First-principles data

| formula | space group | case | method | remark | result |
|---|---|---|---|---|---|
| orthorhombic Ba4RhSbO8 | Cmmm, #65 | O_i center, growth conditions most conducive to defect formation | r2SCAN with HSE06 band edges | further charges may be stable | formation energy with Fermi level at valence band top (charge 0) 1.96 eV; formation energy with Fermi level at valence band top (charge -1) 3.87 eV; formation energy with Fermi level at valence band top (charge -2) 5.64 eV |
| cubic Al4SbAs3 | P-43m, #215 | Si_Al center, growth conditions most conducive to defect formation | r2SCAN+rVV10 with HSE06 band edges | - | formation energy with Fermi level at valence band top (charge +1) -0.08 eV; formation energy with Fermi level at valence band top (charge 0) 1.25 eV |